Simulation summary

rock-salt titanium nitride in Fm-3m was studied in BLYP, where its formation enthalpy equals -1.68 eV per atom. In experiments on TiN (Fm-3m), the formation enthalpy is -336 kJ/mol (NaCl type, 298 K). Within PBE+D3(BJ), Cu4SnAs4 in P-43m (remark: doubtful: it includes the strain energy of another functional's geometry) is found to have a formation enthalpy of 0.25 eV per atom. Within LAK, anti-Ruddlesden-Popper Ca4Sb2O in I4/mmm (remark: doubtful: it includes the strain energy of another functional's geometry) is found to have a formation enthalpy of -1.71 eV per atom. Within vdW-DF, TiVO$_{4}$ in I-4m2 is found to have a formation enthalpy of -2.98 eV per atom. V$_{5}$Ni$_{3}$Ga$_{18}$ in Cm was studied in GGA-PBE, where its formation enthalpy equals -0.11 eV per atom. In$_{3}$GaP$_{3}$Sb in Pmm2 was studied in r²SCAN (remark: doubtful: it includes the strain energy of another functional's geometry), where its formation enthalpy equals -0.30 eV per atom. MgZn$_{2}$O$_{3}$ in P3m1 was studied in LDA, where its formation enthalpy equals -2.14 eV per atom. Within RPBE+D3, Ga$_{3}$As$_{2}$Sb in C222 (remark: doubtful: it includes the strain energy of another functional's geometry) is found to have a formation enthalpy of -0.28 eV per atom. ZrTiC$_{2}$ in Pmmn was studied in GGA-PBEsol, where its formation enthalpy equals -0.74 eV per atom. Within MACE-MPA-0 (machine-learned potential), SnHgSTe in R3m is found to have a formation enthalpy of -0.11 eV per atom. Within GGA-PBE, Cd4SSe2Te in P3m1 is found to have a formation enthalpy of -0.57 eV per atom. RhCo in Imma was studied in GGA-PBEsol (remark: doubtful: it includes the strain energy of another functional's geometry), where its formation enthalpy equals 0.15 eV per atom.